Computed values

formula	symmetry	method	remark	enthalpy of mixing ΔH_mix from the Amm2 end members Co2PtNiAl4 and Co2PtTiAl4 [meV/atom]
Co4Pt2TiNiAl8	Imm2	WC	doubtful: it includes the strain energy of another functional's geometry	2.029